Simulation summary

Calculations on a neutral Rh vacancy (next to 12 Rh) in Rh7In in Fm-3m (32-atom cell, In-rich) with r2SCAN+rVV10 yield a formation energy of 2.55 eV. With BEEF-vdW, we obtain for a neutral vacancy on the Sc sublattice in trigonal YScCu in P31m, no. 157 (27-atom cell, from the pure elements) (remark: doubtful: it includes the strain energy of another functional's geometry) a formation energy of 1.43 eV. With r²SCAN, we obtain for a neutral C interstitial defect in hexagonal AgCu₆In in P-6m2, no. 187 (24-atom cell, from the pure elements) a formation energy of 3.09 eV. With BEEF-vdW, we obtain for a neutral Cu interstitial in Ga7P6As in R3m (42-atom cell, from the pure elements) (remark: doubtful: it includes the strain energy of another functional's geometry) a formation energy of 2.40 eV. With MACE-MPA-0+D3(BJ) (machine-learned potential), we obtain for neutral Br on the Cl site in tetragonal Cs₂TeCl₄Br₂ in I4/mmm, no. 139 (36-atom cell, from the pure elements) a formation energy of 0.25 eV. With N12, we obtain for a neutral vacancy on the Ti sublattice (4-fold site) in trigonal Ti₆GeSi₂ in P31m, no. 157 (54-atom cell, from the pure elements) (remark: doubtful: it includes the strain energy of another functional's geometry) a formation energy of 3.10 eV. Calculations on a neutral Ca-on-Mg antisite in BaCaMgZn in F-43m (32-atom cell, from the pure elements) with GGA-PBEsol yield a formation energy of 0.57 eV. Calculations on neutral Mn on the Pd site (next to 4 Mn and 8 Pd) in tetragonal MnPd₆Al in P4/mmm, no. 123 (32-atom cell, from the pure elements) with GGA-PBEsol yield a formation energy of 0.27 eV. Calculations on a neutral vacancy on the S sublattice (next to 3 Ga) in monoclinic In₃Ga₅Se₆S₂ in Pm, no. 6 (32-atom cell, from the pure elements) with LDA (remark: doubtful: it includes the strain energy of another functional's geometry) yield a formation energy of 3.08 eV. With r²SCAN, we obtain for a neutral Ag vacancy (8-fold site) in Ca2Ag3Ga4Al in P-4m2 (30-atom cell, from the pure elements) a formation energy of 1.21 eV. With r²SCAN, we obtain for a neutral Ca vacancy in CaYRh2 in P4/mmm (32-atom cell, from the pure elements) a formation energy of 3.21 eV. Calculations on a neutral Ir vacancy in Ru4Ir4Co in I4/mmm (27-atom cell, from the pure elements) with GGA-PBEsol yield a formation energy of 2.92 eV.